ordered Sc₀.₅In₀.₅N in R-3m, P = 6 GPa by DFT (PBEsol) => average volume per atom 11.5 Å³/atom
MgSbSe2Br in C2/m by DFT (PBEsol) => average volume per atom 25.4 Å³/atom